Simulation summary

At the PBEsol level, a (211)-oriented surface of A15 Mo3Ir shows a surface energy γ of 3.14 J/m².
According to r2SCAN+rVV10, Sn3 Sr1 (#166) has a bulk elastic modulus of 38 GPa.
At the HSEsol level, In2 S1 Sn1 (#122) shows a cell volume per atom of 29.9 Å^3/atom.
According to r2SCAN, the (100) surface of Mg3NiO4 (Pm-3m) has a H2O adsorption energy (ΔE_ads) at a cationic metal or metalloid center of -0.64 eV, a NH3 adsorption energy (ΔE_ads) at a cationic metal or metalloid center of -0.64 eV and an E_ads(H2O) − E_ads(NH3) on a metal or metalloid ion of 0.00 eV.